DFT-LDA gives Al3In2P5 [R-3m, #166] (remark: doubtful: it includes the strain energy of another functional's geometry) an E_f of -0.23 eV per atom.